Computed values

PBEsol predicts that SbAsO4 (I41md, no. 109) has a calculated density of 5.833 g/cm3, an average nearest-neighbor distance ⟨d_NN⟩ of 1.953 Å, a unit-cell edge length a of 6.723 Å, a c-axis length of 6.569 Å and a ⟨d⟩ from the Sb site to its 6 NNs of 2.012 Å. HISS gives titanium platinum nitride (Ti2PtN) (R-3m, no. 166) a volume per atom of 12.4 Å³/atom.